Computed values

Crystal, System, Theory, Remark, "Static dielectric constant in the c-plane, strain-clamped", "κ_33 (static, fixed strain)"
wurtzite-type GaN with gadolinium substituted on 33.3% of the cation sites, "0 GPa, Ga32Gd16N48 quasirandom supercell, single configuration", DFT (r2SCAN), not checked against measurements, 12.04, 15.15
"wurtzite AlN alloyed with Zn and Ti at 8.33% and 8.33% of the cation sites, respectively", "(0001) film, +2% biaxial strain, one Al40Zn4Ti4N48 SQS", DFT-PBEsol, not checked against measurements, 9.74, 13.39